Calculated properties

SnZrF6 (space group P2/c) by r2SCAN+rVV10 => bulk modulus B_0 50 GPa
Zn2LaBa (space group P4/mmm) by r2SCAN meta-GGA => 5p orbital population per Ba atom (occupied states) 6.0, centre of gravity of the occupied Ba 5p states with respect to the Fermi energy -14.18 eV, 5d orbital population per La atom (occupied states) 2.9, centre of gravity of the occupied La 5d states with respect to the Fermi energy -1.54 eV, 4f orbital population per La atom (occupied states) 0.2, centre of gravity of the occupied La 4f states with respect to the Fermi energy -0.84 eV
C3H11N6O3PS2 (space group P-1) by r2SCAN+rVV10 => C45 -4.0 GPa, C46 1.0 GPa, C56 -1.3 GPa
GaCuLa (space group Pnma) by r2SCAN meta-GGA => electric field gradient V_zz at La 10.1 ×10²¹ V/m², La quadrupolar asymmetry parameter η_Q 0.53, La quadrupolar coupling magnitude 50.4 MHz, La NQR frequency ν_NQR (highest line) 10.5 MHz, electric field gradient V_zz at Cu 1.85 ×10²¹ V/m², Cu quadrupolar asymmetry parameter η_Q 0.22
Pt3Ni3V (space group P6_3/m) by r2SCAN meta-GGA => μ_V -0.52 μ_B, μ_Ni 0.77 μ_B, μ_Pt 0.16 μ_B
BaAs2 (space group Pc) by r2SCAN+rVV10 => bulk modulus 37.7 GPa
OsNa3Br8 (space group C222) by r2SCAN+rVV10 => average net Bader charge per Na atom 0.87 e, average net Bader charge per Os atom 1.25 e, average net Bader charge per Br atom -0.48 e
FeMnV6 (space group I4/mmm) by r2SCAN meta-GGA => 3d orbital population per V atom (occupied states) 4.0, centre of gravity of the occupied V 3d states with respect to the Fermi energy -1.56 eV, 3d orbital population per Mn atom (occupied states) 5.9, centre of gravity of the occupied Mn 3d states with respect to the Fermi energy -2.14 eV, 3d orbital population per Fe atom (occupied states) 6.8, centre of gravity of the occupied Fe 3d states with respect to the Fermi energy -2.55 eV
RuSrO3 (space group Cm), 99Ru Mössbauer parameters by r2SCAN meta-GGA => average isomer shift relative to Ru metal -0.24 mm/s
Cu3AuAl2 (space group C2/m) by r2SCAN meta-GGA => density of states at the Fermi level with spin-orbit coupling 0.22 per eV per atom
CsAgAlF6 (space group Pnma) by r2SCAN meta-GGA => maximum local spin magnetic moment μ_spin within a sphere 0.53 μ_B, energy of the lowest competing magnetic order relative to the lowest altermagnetic order -0.2 meV per magnetic atom
Ni13Sr18O42 (space group P1) by HSE06 hybrid DFT => calculated bandgap energy 2.27 eV